HSE06@PBE gives HfZrC2O8 (I-4m2) (at 3 GPa) a theoretical band gap of 6.5 eV. PBE0@PBE predicts that HfZrS4 (No. 164) (at 4 GPa) has a theoretical band gap of 1.8 eV. PBE+D3(BJ) predicts that a sheet of InSe has a theoretical band gap of 1.6 eV. HSE06 predicts that In2GaAlP4 (No. 8) (on the lattice of In2GaAlAs4) has a theoretical band gap of 1.4 eV. Experimentally, unstrained Al0.25Ga0.25In0.5P (alloy, F-43m) has a band gap of 2.25 eV (disordered alloy, at direct-indirect crossover composition).